Computed values

[ωB97M-V/SMD//B3LYP-D4] aqueous GaF2(H2O)-NHGa(OH)2(H2O) + F⁻ reaction (Ga–N cleavage, GaN cluster model), 3 further explicit waters, etchant at 1 mol/L, a path on which the metal first binds the new group (remark: this method missed its lab check; the change with temperature is unreliable; the metal has fewer neighbors than in many solids, so may react far more easily than its film; the metal may hold too few waters; ωB97M-V's barriers on metals are below measured ones; forms with a further bridge, which can be much lower, were left out): effective activation Gibbs energy at 80 °C (maximum rise above the lowest preceding minimum, reactants included) = 60.3 kJ/mol, log10 of the per-bond transition state theory rate in s⁻¹ at 80 °C in 1 M etchant = 3.9
[DFT (r2SCAN)] amorphous In-Zn-O with In:Zn = 2:1, O atom (bonded to 3 In; 3.99 Å from the defect) at an O vacancy holding one H (charge -1; as H on metal; the missing O was bonded to 3 In; nearest metals In at 1.8 Å, In at 2.1 Å, In at 2.7 Å, In at 3.5 Å and In at 3.6 Å) (remark: such values missed their lab check; a learned potential made the glass; it may ionize in a larger cell; metals trap two of the electrons, and in HSE06 such forms are almost never as stable as charge +1): C_Q (e²qQ/h) of ¹⁷O = 3.60 MHz, asymmetry ηQ of the quadrupole coupling tensor = 0.45
[rev-vdW-DF2] substitutional Zr at the Co site 3.8 Å below the Co/Si-terminated CoSi2(110) surface, Zr relaxes off the site: perpendicular height of zirconium measured from the outermost atoms of the clean surface = -2.84 Å, off-site displacement of Zr = 0.96 Å, minimum Zr–Si interatomic distance = 2.59 Å, net Bader charge of Zr = 1.22 e, maximum atomic displacement d_max in the host = 1.04 Å
[r²SCAN+rVV10] SiH3(NMe2) adsorbed on Co(0001), with a full layer of H in fcc hollows, coverage 1.19 per nm², intact (remark: not checked against measurements): E_slab+ads − E_slab − E_ads,free = -0.54 eV
[optB88-vdW//rev-vdW-DF2] Al(CH3)2 on Al-terminated RuAl(100) with 16.7 O atoms per nm² preadsorbed, 1.07 nm² cell (remark: the same calculation in rev-vdW-DF2 missed its lab check on clean surfaces; the surface itself rearranges; the layer rearranges into a lower form than its reference; an adsorbed state may be short-lived): formation energy E_f with respect to solid aluminum and gaseous CH4 and H2 = -2.04 eV
[PBEsol on HSE06 geometries] monoclinic HfO2 (P2_1/c), Zr-vacancy pair (Zr_Hf–V_O), charge +1, spin 1/2, on the O site with 3 Hf at a mean 2.08 Å, about C1 symmetry, nucleus: Hf with 6 O at 2.03 to 2.16 Å, 4.1 Å from the atom with the most spin (remark: the isotropic part lacks core polarization): isotropic hyperfine coupling constant of ¹⁷⁷Hf = 102 MHz, ¹⁷⁷Hf anisotropic hyperfine parameter b (A∥ = a + 2b) = 8.51 MHz
[DFT (LDA)] a bilayer of WSSe (S-W-Se from the bottom) on WSSe (Se-W-S from the bottom) in AbA BcB stacking, at +2% biaxial strain, sites lettered from the bottom, anions in capitals (remark: not checked against measurements): absolute VBM position (referenced to the vacuum above) = -4.620 eV, energy of the conduction band bottom with the top-side vacuum level set to zero = -3.924 eV
[r²SCAN molecular dynamics] initially bare Si(100), with buckled dimers (p(2×2)), after adding 13.5 F per nm², one impact of a neutral 15 eV Ar atom, incident along the normal, aimed at a point 0.1 Å from the highest atom, which is F, on a line that passes 0.10 Å from F 1.0 Å above the top and 1.01 Å from Si 0.2 Å below the top, slab at 0 K, at the moment of the greatest force on the projectile (remark: one trajectory, not a mean): force felt by the impacting particle = 19.5 eV/Å, instantaneous distance of the projectile from the nearest fluorine atom = 1.69 Å, projectile depth below the topmost host atom (negative if above) = -2.42 Å
[RPBE//rev-vdW-DF2] H–I bond cleavage in HI* on Al-terminated D0₂₃-ZrAl3(110) (remark: not checked against measurements): reaction energy at infinite separation of the adsorbed species = -1.81 eV
[RPBE ΔSCF on r²SCAN+rVV10 geometries] bare Cu(100), surface Cu atom (bonded to 8 Cu, and to Si and I of the adsorbate; 0.1 Å above the adsorbate-free surface's top heavy atom; one of 2 alike) beside reacted SiH2I2 (split into SiH2 (on Cu) and 2 × I (on Cu)), coverage 0.99 per nm² (remark: its lab check passed, but had no case like this; other products may be lower): Cu 2p3/2 core-level binding energy relative to EF (calibrated against one experimental peak) = 932.87 eV, Cu 2p3/2 binding energy shift relative to the substrate peak = 0.06 eV
[hybrid DFT (HSE06)] GaN, As-Mn pair (As_N–Mn_Ga), charge -1, spin 5/2, about C3v symmetry, nucleus: Mn with 3 N at 2.05 Å and 1 As at 2.35 Å, part of the defect and with the most spin (remark: transition-metal guests' couplings missed their lab check; the orbital term is left out, and may be large): isotropic hyperfine constant a of ⁵⁵Mn = -88.4 MHz, ⁵⁵Mn anisotropic hyperfine coupling b (A∥ = a + 2b) = -2.18 MHz
[LAK on r²SCAN geometries] amorphous Ga-Zn oxide (Ga:Zn = 1:1), Zn atom (bonded to 4 O; 2.41 Å from the defect) at interstitial H (charge -1; as a hydroxyl; nearest metals Zn at 2.4 Å, Zn at 2.4 Å, Zn at 2.5 Å, Zn at 2.6 Å and Ga at 2.7 Å) (remark: such values missed their lab check; a learned potential made the glass; metals trap two of the electrons; includes a lasting rearrangement of the glass; the sign means little, as η is near 1): ⁶⁷Zn quadrupole coupling constant (C_Q) = 15.7 MHz
[r²SCAN+rVV10] clean (2×2)-reconstructed GaAs(111)B surface, reaction GaCl3(g) → GaCl2* + Cl* (dissociative adsorption) at two atoms of one trimer (bare As and bare As), 1.66 nm² cell: length of the newly formed Ga-As bond in the product = 2.44 Å, length of the newly formed Cl-As bond in the product = 2.21 Å
[DD-r²SCAN] alpha-quartz SiO2 (P3_221), F-S pair (F_O–S_O), net spin 1 μB at charge 0 and 0 μB at charge -1, in a metastable form at charge -1 (remark: one charge is never the lowest (negative U); such values missed their lab check): emission linewidth at 0 K for electron capture by the 0 charge state = 0.51 eV, full width at half maximum of the emission band at 0 K for hole capture at charge -1 = 0.66 eV
[DFT (r2SCAN)] Os (P6_3/mmc), freestanding 3.01-nm-thick (11-20)-oriented thin film, 22 atomic layers (remark: this method missed its lab check on elements' work functions; magnetic here, unlike the bulk, perhaps spuriously): workfunction ϕ = 4.78 eV
[LAK on r²SCAN geometries] amorphous phase of In-Ga-Zn-O with 2:1:2 cation stoichiometry, In atom (bonded to 5 O; to 4 O without the defect; 2.49 Å from the defect) at an O vacancy (charge +2; the missing O was bonded to 2 In and 1 Ga; nearest metals Ga at 2.0 Å, In at 2.2 Å, In at 2.5 Å, Ga at 3.3 Å and Zn at 3.6 Å) (remark: such values missed their lab check, which had only other elements; a learned potential made the glass; includes a lasting rearrangement of the glass; the sign means little, as η is near 1): ¹¹⁵In C_Q = 277 MHz
[rev-vdW-DF2] N(CH3)2* dissociating to CH3NCH2* + H* on Al/Cu-terminated θ-CuAl2(101): r(C···H) of the scissile bond in the transition structure = 1.85 Å, absolute value of the transition-state imaginary frequency, frozen slab = 444 1/cm, net Bader charge of the adsorbate at the transition state = -0.84 e, ΔE_ZPE‡ for the forward reaction = -0.19 eV
[transition-state theory on RPBE with PBEsol's prefactor] a single Ti adatom at a close-packed step of V(110) (remark: the same calculation in r2SCAN+rVV10 missed its lab check on barriers; only a scale, as the barrier is under 3 kT): hop frequency per pathway on the terrace at 100 °C = 2.4e+11 s⁻¹, hop frequency per pathway on the terrace at 250 °C = 5.2e+11 s⁻¹, hop frequency per pathway on the terrace at 400 °C = 8e+11 s⁻¹
[optB88-vdW//rev-vdW-DF2] reaction Cu(hfac)* → Cu(CF3C(O)CC(CF3)O)* + H* on Al/Cu-terminated η2-CuAl(001) (axes b < c < a), hfac: hexafluoroacetylacetonate (remark: this method puts whole depositions too far uphill): reaction energy at infinite separation of the adsorbed species = 0.96 eV
[r²SCAN ΔSCF on HSE06 geometries] Al2O3/cation-terminated In0.5Ga0.5As(001), Ga atom (bonded to 1 O at 1.89 Å, 1 Cl at 2.26 Å and 2 As at 2.45 to 2.53 Å; bonded to the added Cl; 0.6 Å into the In0.5Ga0.5As from the interface) at a Ga dangling bond (backed by two As and one O) with added Cl (charge 0; 0.1 Å into the In0.5Ga0.5As from the interface) in a stack (remark: atoms' shifts narrowly missed their lab check; one small model of the interface; the alloy is an ordered stand-in): Ga 2p CLS vs. the same atom with the defect absent = 0.50 eV
[r²SCAN with half a core hole] amorphous phase of In-Ga-Zn-O with 1:2:1 cation stoichiometry, O atom (neighbours Ga at 1.82 Å (which has 4 O), Ga at 1.84 Å (5 O), Ga at 2.08 Å (5 O)), defect-free, quenched sample 6, 1 eV broadening, energy scale calibrated to ZnO's measured peak (remark: not checked against measurements; a learned potential made the glass): oxygen K-edge photoabsorption cross section at peak 1 of 2 = 1.25 Mb, absolute height of the 2nd of 2 peaks in the oxygen K-edge absorption spectrum = 0.51 Mb
[HSE06 ΔSCF on r²SCAN+rVV10 geometries] bare β-Si3N4(0001), surface Si atom (bonded to 3 N, and to Cl of the adsorbate; 0.3 Å below the adsorbate-free surface's top heavy atom; one of 2 alike) beside intact adsorbed SiHCl3, coverage 0.67 per nm² (remark: its lab check passed, but had no case like this; the surface is metastable, as it has a lower form; at best metastable, as a reacted form is lower): Si 2p3/2 binding energy (referenced to the vacuum level of the adsorbate-free surface, calibrated to one measured line) = 107.13 eV, Si 2p3/2 binding energy shift relative to the substrate peak = 0.31 eV
[DFT (r2SCAN)] amorphous In-Ga-Zn oxide (In:Ga:Zn = 4:1:1), O atom (bonded to 4 In; 3.89 Å from the defect) at an O vacancy (charge +2; the missing O was bonded to 3 In; nearest metals In at 2.3 Å, In at 2.4 Å, In at 2.8 Å, In at 3.6 Å and In at 3.6 Å) (remark: not checked against measurements; a learned potential made the glass; includes a lasting rearrangement of the glass; without the cell's charged background, about 0.2 eV higher per unit of positive charge; with the core hole its sign may differ): ΔEB(O 1s, initial state) with respect to the pristine-film O average = -0.30 eV, defect-induced initial-state shift in the O 1s binding energy of the same atom = 0.49 eV
[DFT (r2SCAN)] Nb_Mg-doped MgZnO2 (Pmc2_1, 3.12% of Mg sites, 6.6×10^20 cm^-3), ordered alloy, periodic array of neutral dopants, at the undoped r2SCAN lattice, no spin-orbit coupling (remark: not checked against measurements): change in energy with doping of the lowest level split from the top of the valence band, for majority spin = -0.050 eV, spectral weight carried by the lowest level split from the top of the valence band, for majority spin = 27 %, ΔE on doping, 2nd-lowest split VBM level (majority spin) = 0.010 eV, spectral weight of the next-to-lowest majority-spin level formed by the splitting of the top of the valence band = 62 %